Simulation summary

When a free-standing ($\bar{1}$11) slab of monoclinic (P21/c) HfO$_2$ with 6 cation layers (bare, doped with 1 Nb for Hf and 1 N for O per 44 Å² cell, dopants in the outermost cation layer) is calculated with one-shot HSE06 on r2SCAN+rVV10 orbitals and geometries (remark: not checked against measurements), the solution energy (taking up monoclinic NbON and giving off monoclinic HfO2) is 0.064 eV per Nb.